Crystal	Symmetry	Case	Theory	Remark	Result
monoclinic K2NaInBr4	P2/m	-	GGA-PBEsol	-	CBM effective mass 0.55 m_e
rhombohedral BaSrAsI	R3m	-1.6% biaxial strain in the (11-20) plane	vdW-DF2	-	energy difference ΔE with respect to the unstrained lattice 3.498 meV/atom; avg. in-plane stress (+ = tension) -0.831 GPa
monoclinic Na2HgSiS3Se	Cm	-	GGA-PBEsol	without LO-TO splitting	ω_max(Γ) 533 cm^-1
FePt2Cd	P4/mmm	-	r²SCAN	-	ΔEf -0.37 eV atom⁻¹